amorphous In-Ga-Zn oxide (In:Ga:Zn = 4:1:1), O atom (bonded to 3 In; 2.15 Å from the defect) at interstitial H (charge -1; as a hydroxyl; nearest metals In at 2.6 Å, In at 2.7 Å, In at 2.8 Å, Zn at 3.2 Å and In at 3.2 Å)
functional: r2SCAN
remark: such values missed their lab check; a learned potential made the glass; it may ionize in a larger cell; metals trap two of the electrons, and in HSE06 such forms are almost never as stable as charge +1
¹⁷O quadrupole coupling constant (C_Q): 3.08 MHz
EFG asymmetry parameter η: 0.78

I substituting for one Si atom at a depth of 4.6 Å in Si/Ti-terminated C54-TiSi2(131), axes chosen so that a < b < c
functional: RPBE on rescaled rev-vdW-DF2 geometries
remark: the same calculation in rev-vdW-DF2 missed its lab check on pure metals
substitution energy ΔE_sub (I source: HI gas minus 0.5 H2, Si sink: solid Si): 2.79 eV

amorphous indium zinc oxide with an atomic In:Zn ratio of 2:1, In atom (with a share of the trapped electrons; neighbours O at 2.11, 2.16, 2.23 and 2.54 Å; nearest metal In at 2.87 Å; 1.7 Å from the defect) at an O vacancy (charge 0; the missing O was bonded to 3 In; nearest metals In at 1.7 Å, In at 2.1 Å, In at 3.4 Å, In at 3.6 Å and In at 3.8 Å)
functional: LAK on r2SCAN geometries
remark: such values missed their lab check, which had only other elements; a learned potential made the glass; it may ionize in a larger cell
¹¹⁵In nuclear quadrupole coupling constant (C_Q): -249 MHz
EFG asymmetry parameter η: 0.36

metathesis reaction MoO(CH3)Cl3 + Al(CH3)3 → MoO(CH3)2Cl2 + Al(CH3)2Cl in the gas phase
functional: ωB97M-V//ωB97X-D3(BJ)
remark: not checked against measurements
enthalpy change from reactants to products at 298 K: -79.7 kJ/mol
reaction Gibbs energy ΔrG at 100 °C and 1 bar: -81.3 kJ/mol
reaction Gibbs energy ΔrG at 200 °C and 1 bar: -81.9 kJ/mol
reaction Gibbs energy ΔrG at 300 °C and 1 bar: -82.5 kJ/mol
reaction Gibbs energy ΔrG at 400 °C and 1 bar: -83.1 kJ/mol

bilayer of α-In2Se3-type Al2Se3 (fourfold side down) on α-In2Se3-type Al2Se3 (fourfold side up) midway between AcBbA BaAcB and AcBbA CbBaC stacking, stacking sequence read from the bottom up, capital letters denote anions
functional: optB86b-vdW
remark: not checked against measurements; sensitive to the choice of valence shells
energy relative to AcBbA BaAcB stacking: 12.15 meV per unit cell
van der Waals gap (distance between facing atomic planes): 3.398 Å

bare TiN(111), ending in Ti, surface Ti atom (bonded to 3 N, and to O and Ru of the adsorbate; 0.2 Å above the adsorbate-free surface's top heavy atom) beside reacted RuO4 (split into Ru (on Ti) and 4 × O (on Ti)), coverage 1.08 per nm²
functional: r2SCAN ΔSCF on r2SCAN+rVV10 geometries
remark: its lab check passed, but had no case like this; its calibration, in a metal, may not carry over; other products may be lower
Ti 2p3/2 BE (vs. EF, one-point calibration to experiment): 454.66 eV

aqueous [Fe(H3SiO4)(OH)(H2O)4], octahedral, quintet, ligand bound by 1 O, protonated at O ×3; ligand, in any protonation state: silicate
functional: ωB97M-V/SMD//B3LYP-D4 with no outer waters
intrinsic atomic orbital (IAO) charge of the Fe atom: 1.41 e
H3SiO4 ligand group charge from intrinsic atomic orbital analysis: -0.90 e
mean IAO fragment charge per aquo ligand: 0.05 e
intrinsic atomic orbital (IAO) charge of the hydroxo ligand: -0.69 e
partial charge on the most positive H atom from intrinsic atomic orbital analysis: 0.430 e
spin population on Fe: 3.77

wurtzite AlN (space group P63mc), Ni on Al's site, charge -2, spin 1/2, about Cs symmetry, nucleus: N with 3 Al at 1.81 to 1.83 Å and 1 Ni at 2.07 Å, 2.07 Å from the atom with the most spin, mean of 2 alike
functional: DD-PBE0 on HSE06 geometries
¹⁴N isotropic hyperfine coupling constant: 2.31 MHz
nitrogen-14 anisotropic hyperfine parameter (A∥ − a)/2: 1.03 MHz
Voronoi atomic spin population ρ: 0.011 electrons

substrate-free HfO2 film 6 cation layers thick, cut parallel to the (001) plane of the antipolar Pbca crystal, Miller indices referred to a 10.0 × 5.2 × 5.0 Å cell, under +3% biaxial strain, clean surfaces
functional: one-shot HSE06 on r2SCAN+rVV10 orbitals and geometries
remark: not checked against measurements; it may have no barrier to the lower form; only metastable
surface energy γ (mean of both faces, relative to the equally strained crystal): 1.53 J m⁻²
formation energy from unstrained monoclinic (P21/c) bulk: 585.6 meV per cation

a-InGaZnO4 (6.9 OH/nm²), band of the O-H stretch of hydrogen-bonded OH bonded to Ga and In (the higher in wavenumber of 2 such; one mode per cell) at the reacting site before the step O-H* + O-WF5* → (O)2WF4* + HF (earlier: WF6 binds at O-H and loses F as HF), slab model with a cell area of 1.2 nm²
functional: PBEsol
remark: not checked against measurements; one small patch, and a learned potential made the glass
per-cell infrared absorption intensity for light polarized normal to the surface: 29 km/mol

BAs (space group F-43m) doped with Mg to 1.1×10²¹ cm⁻³ (3.12% substitution of B), periodic dopants in the neutral charge state, lattice vectors of the r2SCAN-relaxed undoped host, spin-orbit effects omitted
functional: LAK on r2SCAN geometries
remark: not checked against measurements
p/NA: 1

hydroxylated (001) surface of anatase TiO2 with 4.7 terminal OH groups per nm², N atom (bonded to 2 H and N, and to Ti of the surface; one of 2 alike) of intact adsorbed N2H4, areal coverage of 0.78 per square nanometer
functional: r2SCAN ΔSCF on r2SCAN+rVV10 geometries
remark: the real surface's full reconstruction is left out
BE(N 1s) relative to E_vac of the surface prior to adsorption (single-line experimental calibration): 406.62 eV